Simulation summary

HSE06 predicts that Sr2CaSnTeSe3 (Pm) (remark: doubtful: it includes the strain energy of another functional's geometry) has a Sr$_{2}$CaSnTe$_{4}$–Sr$_{2}$CaSnSe$_{4}$ mixing energy (P2/m endmembers as reference) of 21.22 meV atom⁻¹.